Q: What does r²SCAN give for an interstitial Mg atom (Mgᵢ) in diamond cubic Si (total magnetic moment 0 μB for q = +2 and 1 μB for q = +1) (remark: depends on the cell's size; such energies were too low in their lab check)?
A: The vertical emission energy if radiative (electron capture at charge +2) is 0.21 eV, the vertical photoionization energy (electron release from charge +1) is 0.22 eV, the vertical emission energy if radiative (hole capture at charge +1) is 0.55 eV and the vertical photoionization energy (hole release from charge +2) is 0.56 eV.

Task: estimate the DD-r²SCAN result for Tc on Hf's site in monoclinic HfO2 in P21/c (net spin 1 μB at charge -4 and 0 μB at charge -5) (remark: one charge is never the lowest (negative U); the host also self-traps holes; such values missed their lab check).
Answer: vertical emission energy if radiative (hole capture at charge -5) 4.76 eV and vertical photoionization energy (hole release from charge -4) 6.51 eV